Calculated properties

crystal & symmetry & functional & Ba₂H₃Br–Sr₂H₃Br mixing energy (P-3m1 endmembers as reference) [meV per atom] \\
\hline
ordered Ba₁.₅Sr₀.₅H₃Br & No. 8 & optPBE-vdW & 5.948 \\